{"formula": "2H-silver cobaltite", "sg": "P63/mmc", "xc": "PET-OMAD-S (machine-learned potential)", "bulk modulus [GPa]": 176}